r2SCAN+rVV10 run on vacancy-compensated Ca-doped Pca2₁ HfO₂, Ca on 3.12% of cation sites and vacancies on 1.56% of O sites, (111) film, in-plane biaxial strain +2%, a single quasi-random Hf₃₁CaO₆₃ configuration finished: effective coordination number of Ca = 6.0, mean bond length of Ca = 2.313 Å, effective coordination number of Hf = 6.6, mean bond length of Hf = 2.137 Å, effective coordination number of O = 3.4, mean bond length of O = 2.140 Å
r2SCAN+rVV10 run on antipolar orthorhombic Pbca Hf₀.₅Zr₀.₅O₂ with a calcium cation fraction of 3.12% and a compensating oxygen-vacancy concentration of 1.56% of O sites, Zr₁₆Hf₁₅CaO₆₃ SQS supercell, one configuration, matched to the polar phase's (001) plane at 0% biaxial strain, own lowest-energy orientation finished: effective coordination number of Ca = 6.0, mean bond length of Ca = 2.306 Å, effective coordination number of Hf = 6.7, mean bond length of Hf = 2.131 Å, effective coordination number of Zr = 6.7, mean bond length of Zr = 2.150 Å
r2SCAN+rVV10 run on vacancy-compensated Ca-doped Pca2₁ ZrO₂, Ca on 3.12% of cation sites and vacancies on 1.56% of O sites, Zr₃₁CaO₆₃ SQS supercell, one configuration, matched to the polar phase's (001) plane at 0% biaxial strain, own lowest-energy orientation finished: effective coordination number of Ca = 6.0, mean bond length of Ca = 2.300 Å, effective coordination number of Zr = 6.7, mean bond length of Zr = 2.143 Å, effective coordination number of O = 3.4, mean bond length of O = 2.144 Å